r2SCAN predicts that La₃Zn₂Ge₂ (Immm, orthorhombic) has an elastic stiffness constant C11 of 135 GPa, an elastic stiffness constant C12 of 35.1 GPa, an elastic stiffness constant C13 of 38.1 GPa, an elastic stiffness constant C22 of 108 GPa, an elastic stiffness constant C23 of 39.3 GPa and an elastic stiffness constant C33 of 118 GPa.
r2SCAN predicts that LaCr2B6 (Immm) has an elastic stiffness constant C11 of 384 GPa, an elastic stiffness constant C12 of 67.3 GPa, an elastic stiffness constant C13 of 68.7 GPa, an elastic stiffness constant C22 of 365 GPa, an elastic stiffness constant C23 of 126 GPa and an elastic stiffness constant C33 of 495 GPa.
r2SCAN predicts that BaSm₂CuO₅ (Pnma, orthorhombic) has an elastic stiffness constant C44 of 55.1 GPa, an elastic stiffness constant C55 of 76.5 GPa and an elastic stiffness constant C66 of 51.9 GPa.
r2SCAN predicts that EuCuSeF (P4/nmm, tetragonal) has an elastic stiffness constant C11 of 128 GPa, an elastic stiffness constant C12 of 35.8 GPa, an elastic stiffness constant C13 of 51.9 GPa, an elastic stiffness constant C33 of 88.6 GPa, an elastic stiffness constant C44 of 27.6 GPa and an elastic stiffness constant C66 of 24.8 GPa.